* delafossite LaCuO2: DD-r²SCANH computed band gap 4.59 eV